compound; case; method; remark; result
layered hexagonal AlN, held flat, with Hf substituted on 6.25% of cation sites and 2.08% of cation sites left vacant for charge compensation; zero stress, one Al44Hf3N48 special quasirandom structure (SQS); r²SCAN; the same calculation in HSE06 missed its lab check; calculated energy gap (counting any defect levels) 3.38 eV
gas-phase dissociation MgCl(OMe) → MgCl + OCH3; -; PBE0-D3(BJ)//ωB97X-D3(BJ); not checked against measurements; ΔE_diss(0 K) 3.74 eV